First-principles data

Q: What does DD-PBE0 on HSE06 geometries give for a niobium interstitial (Nb_{i}) in silicon (charge 0, spin 1/2, about C3v symmetry, nucleus: Nb with 10 Si at 2.45 to 2.81 Å, part of the defect and with the most spin) (remark: transition-metal guests' couplings missed their lab check; sensitive to the k-mesh; the orbital term is left out, and may be large)?
A: The axial part (A∥ − A_iso)/2 of the niobium-93 hyperfine tensor is 25.1 MHz.

Task: estimate the DFT-HSE06 result for hafnium-site niobium (NbHf) in monoclinic hafnium oxide (P21/c, No. 14) (charge -1, spin 1, about C1 symmetry, nucleus: Nb with 7 O at 2.11 to 2.28 Å, part of the defect and with the most spin) (remark: transition-metal guests' couplings missed their lab check; the orbital term is left out, and may be large).
Answer: axial part (A∥ − A_iso)/2 of the niobium-93 hyperfine tensor 25.8 MHz